CH3CH2OH* → CH3CH2O* + H* on EtCp-precovered Ru(0001) (1.9 EtCp/nm²), periodic surface cell of 1.59 square nanometres by r2SCAN+rVV10//rev-vdW-DF2 (remark: the same calculation in rev-vdW-DF2 missed its lab check on clean surfaces' barriers) -> E_a from the adsorbed reactant 0.70 eV, reverse reaction barrier with respect to separately adsorbed products 1.49 eV